Simulation summary

## amorphous In-Ga oxide (In:Ga = 1:2), O atom (bonded to 1 In and 2 Ga; 2.69 Å from the defect) at interstitial H (charge -1; as H on metal; nearest metals Ga at 1.5 Å, Ga at 1.9 Å, Ga at 2.8 Å, In at 3.0 Å and Ga at 3.1 Å)
HSE06 on r2SCAN geometries results
remark: such values missed their lab check; a learned potential made the glass; usually not the lowest form at this charge
C_Q (e²qQ/h) of ¹⁷O: 5.38 MHz

## clean Rh(111), F atom (bonded to 3 Rh of the surface) of the adsorbed product of the step WF6 → WF5* + F*, adsorbed at an areal density of 1.01/nm²
PBEsol ΔSCF on r2SCAN+rVV10 geometries results
remark: not checked against measurements; the product may have lower forms
ΔBE(F 1s) vs. F bonded to W in WF6(g) (adsorbate-free surface work function Φ added): -5.27 eV

## reaction AlH3(N(CH3)3)* → AlH3* + N(CH3)3* on Al/Rh-terminated RhAl(110) precovered with 5.9 Cl per nm², surface cell area 1.01 nm²
RPBE//rev-vdW-DF2 results
remark: the layer rearranges into a higher form than its reference, and a lower one may exist; the barrier may be too high, as the path starts above the reactants' lowest state; only an estimate, as no saddle converged
reaction barrier measured from the adsorbed reactant: 1.12 eV

## MgO [Fm-3m], N on O's site next to interstitial H, charge -1, spin 1/2, about Cs symmetry, nucleus: H with 4 Mg at 1.85 to 1.88 Å and 4 O at 1.91 to 1.98 Å, part of the defect and with the most spin
r2SCAN on HSE06 geometries results
remark: this charge is never the stable one
A_iso(¹H): 1211 MHz
axial component b of the ¹H hyperfine tensor (with A∥ = a + 2b): 1.72 MHz
spin-up minus spin-down electron count in the atom's Voronoi cell: 0.494 electrons

## silicon carbodiimide nitride [No. 41], zirconium at the carbon position (Zr_C)
DD-RSH-CAM results
remark: less sure for a partly filled d or f shell; a charge may not be stable; the carriers may be the host's own
(+3/+2) charge transition level above the VBM: 0.08 eV
(+3/+2) charge transition level below the CBM: 7.38 eV

## bare rutile TiO2(110), ordered monolayer of the carboxylic acid C11H5F17O2 (R-COOH → RCOO* + H*, R = 1H,1H,2H,2H-perfluorodecyl, H* on a surface anion), 3.49 molecules per nm², 2 per cell
rev-vdW-DF2 results
remark: not checked against measurements; sensitive to the slab's thickness; protons moved, so the layer isn't quite the equation's product
reaction energy per molecule relative to the uncoated surface and gas-phase molecules (negative = favorable): -2.20 eV
ΔE_rxn per unit area (vs uncoated surface + gas, negative if exothermic): -7.7 eV/nm²

## clean (100) surface of germanium with p(2×2) ordering of buckled dimers, Se atom (in HSe; bonded to H, and to Ge of the surface) of reacted H2Se (split into HSe (on Ge) and H (on Ge)), adsorbed at an areal density of 0.78/nm²
r2SCAN on r2SCAN+rVV10 geometries results
remark: other products may be lower
ground-state q_Bader(Se): -0.24 e
QTAIM charge of Se in the presence of the core hole, including the hole's charge: -0.04 e
increase in the adsorbate's Bader electron population with the core hole (an overestimate of the charge transfer): 0.48

## gallium monoarsenide, carbon-tellurium pair (C_As–Te_As), minimum-energy configuration at every charge state
r²SCAN results
defect relaxation volume for q = 0: -14.6 Å³
min. slope of formation energy vs. (001) biaxial tensile strain across orientational variants of the defect, charge 0: 68 meV/%
maximum dE_f/dε over defect orientations for biaxial tensile strain in the (001) plane, charge state 0: 80 meV/%
lowest slope of formation energy vs. tensile strain among defect orientations, uniaxial stress along [110], charge 0: 26 meV/%
maximum ∂E_form/∂ε over orientations, uniaxial tension along [110] with lateral relaxation, charge state 0: 40 meV/%

## the reaction SiH2Cl2* → SiHCl2* + H* on Co/Si-terminated CoSi(100) precovered with 0.6 iPr-dad per nm², 1.56 nm² cell, iPr-dad: 1,4-diisopropyl-1,4-diazabutadiene
r2SCAN+rVV10//rev-vdW-DF2 results
remark: the same calculation in rev-vdW-DF2 missed its lab check on clean surfaces' barriers; the slab's lower magnetic state isn't used; the clean surface's value is doubtful; the clean surface's cell may differ in width
change in transition-state energy from the clean surface, with both energies relative to the gas: -0.26 eV

## dissociation of adsorbed SiH2CH2CHCH2 into adsorbed SiHCH2CHCH2 and H on Ni/Si-terminated NiSi(010) (b < a < c setting)
rev-vdW-DF2 results
remark: this method missed its lab check
reaction barrier measured from the adsorbed reactant: 0.24 eV

## indium monophosphide, oxygen-silicon pair (O_P–Si_In), q = 0, point group Cs
RPBE at r2SCAN's lattice results
Si–O bond length at the defect (64-site supercell, single k-point): 1.639 angstrom

## O_i defect in amorphous In-Ga-Zn oxide, cation ratio In:Ga:Zn = 2:1:2
HSE06 (relaxed in HSE06) results
remark: a learned potential made the glass; not checked against measurements, and a related check on crystals missed
SD of the effective U over sites: 0.21 eV

## an O vacancy with added S near the interface of HfO2 on Si(001), 0.3 Å into the amorphous HfO2 from interface 1, the upper (001) face of Si against HfO2
HSE06 results
remark: one site in one model; a lower structure may be missing; includes a wider rearrangement of the stack; not checked against measurements
dissociation energy for release of a free S atom, defect charge q = +2 in both initial and final states: 6.18 eV

## GaN(0001) with OH (θ = 0.75) and H2O (θ = 0.25) coadsorbed on separate surface Ga atoms, etch step *Ga + *OH + HF(g) + NH3(g) → *Ga-F + H2O(g) + NH3(g) (HF turning OH into H2O, with NH3 as the proton's relay), 1.05 nm² surface cell
r2SCAN+rVV10 results
remark: not checked against measurements; a barrierless path may exist; a higher saddle may lie on the way; the polar slab has an unscreened field; the saddle covers only a later part of the step; the saddle covers only part of the step; the saddle may be that of another motion; the surface is metastable, as it has a lower form
reverse barrier from an intermediate: 0.51 eV

## a 4-atom Sn cluster on bare C54-TiSi2(001)
r2SCAN+rVV10 results
remark: the thin slab distorts; the surface is metastable, as it has a lower form; this method missed its lab check; reactions weren't searched for, so a lower one may exist
energy of the configuration with broken surface bonds relative to the lowest-energy intact one: -0.02 eV

## amorphous mixed oxide of indium, gallium and zinc in the atomic proportions 1:2:1, O atom (neighbours Ga at 1.85 Å (which has 4 O), Ga at 1.87 Å (4 O), Zn at 1.94 Å (3 O); 2.62 Å from the defect) at an O vacancy (charge 0; the missing O was bonded to 2 In, 1 Ga and 1 Zn; nearest metals Zn at 1.7 Å, In at 2.1 Å, In at 2.1 Å, Ga at 2.5 Å and In at 3.3 Å)
LAK with a full core hole on r2SCAN geometries results
remark: such values missed their lab check; a learned potential made the glass
oxygen K-edge absorption threshold shift ΔE relative to the same atom in the absence of the defect: 0.05 eV
O K-edge absorption centroid shift relative to the same atom without the defect: -0.19 eV

## cubic yttrium(III) oxide, hafnium-vacancy pair (Hf_Y–V_Y), charge -1, spin 1/2, on the Y site with 6 O at a mean 2.28 Å and the Y site with 6 O at a mean 2.28 Å, about C1 symmetry, nucleus: O with 4 Y at 2.26 to 2.33 Å, 2.79 Å from the atom with the most spin
PBEsol on HSE06 geometries results
remark: this charge is never the stable one
¹⁷O isotropic hyperfine coupling constant: -4.82 MHz
anisotropic ¹⁷O hyperfine coupling constant b (A∥ = a + 2b): -11.7 MHz
C_Q(¹⁷O): -1.63 MHz
spin-up minus spin-down electron count in the atom's Voronoi cell: 0.077 electrons

## Au located at the Σ5 (001) twist grain boundary of fcc Cu, 1 solute atom per 0.64 nm²
r²SCAN results
remark: only its sign was checked against measurements
free-surface minus interface segregation energy per solute atom (Rice-Wang, negative = embrittling), with the most stable site on either fracture surface: -0.09 eV
ΔW_sep per unit area with the solute on its preferred fracture surface, at the most stable site: -0.02 J/m2

## LaLuO3 perovskite, epitaxial (110) film at 0% misfit strain, P-1 symmetry, a_pc ≤ b_pc, single-domain state at 0 K, strain held fixed
r2SCAN+rVV10 with PBEsol's Born charges and ε∞ results
remark: not checked against measurements
minimum principal static relative permittivity: 26.3
second-largest principal static dielectric constant: 29.4
largest eigenvalue of the static dielectric tensor: 33.8

## bare (10-10) surface of wurtzite ZnO, etch step SOCl2(g) → Cl (on 2 Zn) + SOCl (on 1 O and 1 Zn), with the surface's Zn-O formed, and Zn-O parted (SOCl2 breaking its S-Cl bond), 1.34 nm² surface cell
r2SCAN+rVV10 results
remark: not checked against measurements; a lower product lies off this path
reaction energy ΔE_r (product relative to isolated reactants): -3.02 eV

## a-Al2O3/(-201) β-Ga2O3 heterostructure, Al atom (bonded to 4 O at 1.75 to 1.87 Å; 2.4 Å from the defect's centre; 0.1 Å into the amorphous Al2O3 from the interface) at an O vacancy with added H (charge +3; 1.6 Å into the amorphous Al2O3 from the interface) in a stack
HSE06 results
remark: one small model of the interface; the glass has partly ordered; includes a wider rearrangement of the stack; atoms move off their sites; the passivant doesn't stay bonded at the defect
net charge on Al from ground-state IAO population analysis: 1.36 e

## elementary step CH3OH(ad) → CH2OH(ad) + H(ad) on acac-modified Ru(10-15) (ligand density 1.8 nm⁻²), 1.69 nm² cell, acac: acetylacetonate
optB88-vdW//rev-vdW-DF2 results
remark: not checked against measurements
energy change of the surface reaction, each species adsorbed on its own: -0.17 eV

## low quartz (silicon(IV) oxide), zirconium-copper pair (Zr_Si–Cu_i), charge 0, spin 1/2, about C1 symmetry, nucleus: O with 2 Si at 1.63 to 1.64 Å and 1 Cu at 2.19 Å, 2.19 Å from the atom with the most spin
HSE06 results
remark: this charge is never the stable one
l = 1 component of the spin population in the atom's PAW sphere: 0.008 electrons

## hydroxylated α-Al2O3(0001), with 15.3 bridging OH per nm², O atom (in CH3AlClO3; bonded to H and O; accepting an H bond from O, donating an H bond to Cl) of the adsorbed product of the step O-AlMeCl* + O3 → O-AlCl(CH2-OOOH)* (earlier: AlMe2Cl monomer binds at O-H and loses Me as CH4), coverage 0.73 per nm²
HSE06 ΔSCF on r2SCAN+rVV10 geometries results
remark: not checked against measurements; the product may have lower forms; less sure, as electrons probably drifted into a level that the hole pulls down
chemical shift ΔE_b of the oxygen 1s binding energy relative to oxygen bonded to oxygen in O3 vapour: -4.41 eV

## breaking of the silicon–germanium bond of SiH(GeH3)(OH)-GeH3, a cluster mimicking SiGe, by the F⁻ anion with the NH4⁺ cation in water, 3 additional explicit water molecules, 1 M preassociated etchant, associative pathway
ωB97M-V/SMD//B3LYP-D4 results
remark: this method missed its lab check; the change with temperature is unreliable; ωB97M-V's barriers for Ge and SiGe are far above those from measured etch rates
activation free energy at 80 °C (largest rise from the reactants or any earlier minimum): 50.5 kJ mol⁻¹
log10 of the per-bond transition state theory rate in s⁻¹ at 80 °C with 1 M preformed etchant complex: 5.4

## layered hexagonal (held flat) AlN with Be on 25% of the cation sites and Ge on 25% of the cation sites, stress-free, one quasi-random Al24Be12Ge12N48 cell
r2SCAN+rVV10 results
remark: not checked against measurements
energy relative to the wurtzite phase: 376.6 meV per formula unit

## a-InZnO (In:Zn = 2:1), O atom (bonded to 3 In; 3.55 Å from the defect) at interstitial H (charge -1; as H on metal; nearest metals In at 1.8 Å, In at 1.8 Å, In at 3.2 Å, In at 3.5 Å and In at 3.6 Å)
r²SCAN results
remark: not checked against measurements; a learned potential made the glass; usually not the lowest form at this charge; includes a lasting rearrangement of the glass; without the cell's charged background, about 0.2 eV higher per unit of positive charge; with the core hole its sign may differ
initial-state O 1s core-level binding energy shift relative to the O average in the defect-free film: -0.32 eV
ΔE_B(O 1s, initial state) with respect to the same site in the defect-free cell: -0.09 eV

## AlN(10-10):NH2,H (one NH2 per top Al, one H per top N) + 6.5 HF nm⁻², removal of one surface atom as NH3(g), 0.93 nm² surface cell
HSE06//r2SCAN+rVV10 results
remark: not checked against measurements; an upper bound
ΔE_rem (minimum over sites found, any ligands supplied by the surface): 0.04 eV

## H2O2-mediated Y–O bond scission in the Y2O3 model cluster Y(OH)F(H2O)-OY(OH)2(H2O) in water without cleavage of the etchant's O–O bond, 3 additional explicit H₂O, etchant at 1 mol L⁻¹, path starting with binding of the new group at the metal center
ωB97M-V/C-PCM//B3LYP-D4 results
remark: this method missed its lab check; the metal has fewer neighbors than in many solids, so may react far more easily than its film; the metal may hold too few waters; ωB97M-V's barriers on metals are below measured ones; forms with a further bridge, which can be much lower, were left out
activation free energy at 25 °C (largest rise from the reactants or any earlier minimum): 57.5 kJ mol⁻¹
log₁₀(k_TST/s⁻¹) per bond (25 °C, [etchant] = 1 M): 2.7

## 1T-hafnium(IV) sulfide [No. 164], nickel at the hafnium position (Ni_Hf)
DD-RSH-CAM results
remark: a charge may not be stable; this method missed its lab check on levels
emission FWHM at room temperature for electron capture in charge state -1: 0.35 eV

## clean AlAs(110), reaction Sn (adatom) + Al (top layer) → Sn (top layer) + Al (adatom) (incorporation of an adatom), 1.36 nm² cell
rev-vdW-DF2//r2SCAN+rVV10 results
remark: not checked against measurements
incorporation energy, negative if favourable: 0.30 eV

## added Ni atom in a-Si4O5N2, q = -1 e, Fermi level in mid-gap, arithmetic mean over the global-minimum sites of the cells
DD-PBE0 on r2SCAN geometries results
remark: not checked against measurements; a learned potential made the glass
solution energy with a gas-phase Ni atom as reference: -1.58 eV